Simulation summary

| Crystal | Symmetry | observed | Theory | Calculated bandgap energy [eV] |
|---|---|---|---|---|
| kesterite Ag2ZnGeS4 | I-4 | Ag2ZnGeS4 (tetragonal, I-42m): band gap 2.5 eV | hybrid DFT (HSE06) | 2.1 |